Computed values

* BaZrZnAs3 [P21/m]: r2SCAN+rVV10 average net Bader charge per Ba atom 1.36 e, average net Bader charge per Zr atom 1.77 e, average net Bader charge per Zn atom 0.40 e, average net Bader charge per As atom -1.18 e
* Sr2MgPt2Sn3 [Cm]: DFT-r2SCAN DOS at EF with SOC 0.37 per eV per atom
* Na4Ni5(PO4)2(P2O7)2 [P2_1/c, No. 14]: r2SCAN+U occupation n_3d per Ni atom 8.2, occupied Ni 3d band center relative to the valence band maximum -2.53 eV, occupation n_3p per P atom 1.1, occupied P 3p band center relative to the valence band maximum -5.64 eV, occupation n_2p per O atom 5.1, occupied O 2p band center relative to the valence band maximum -3.41 eV
* RbTmCl4 [C2/c, No. 15]: r2SCAN+rVV10 E_form -2.58 eV per atom
* LiTlP2O7 [P2_1, No. 4]: DFT-r2SCAN NN P–O separation 1.52 Å, NN Li–O separation 1.95 Å, NN Tl–O separation 2.18 Å
* A-site-ordered perovskite GdCu3Fe4O12: r2SCAN+U Fe-site field-gradient asymmetry parameter 0.00, EFG Vzz (O) 8.29 ×10²¹ V/m², O-site field-gradient asymmetry parameter 0.97, O quadrupolar coupling magnitude 5.13 MHz, highest-frequency O NQR line 1.36 MHz
* magnesium niobate [P2_1/c, No. 14]: DFT-r2SCAN B0 115 GPa
* Gd2OS2 [P2_1/c, No. 14]: DFT-r2SCAN elastic stiffness constant C44 47.9 GPa, elastic stiffness constant C55 37.0 GPa, elastic stiffness constant C66 55.0 GPa, elastic stiffness constant C15 -10.8 GPa, elastic stiffness constant C25 -1.7 GPa, elastic stiffness constant C35 -5.2 GPa